## SiO2 on Si(001), Si dangling bond (backed by three Si, a model of the Pb1 centre) near the interface, 0.6 Å into the Si from interface 2, total charge 0, reaction: Si-H + H2S → Si-SH + H2
r²SCAN+rVV10 results
remark: one path at one site in one model; the reactants have a lower arrangement; not checked against measurements
energy of the initial state with respect to a lone neutral passivated site and a free H2S molecule: 0.61 eV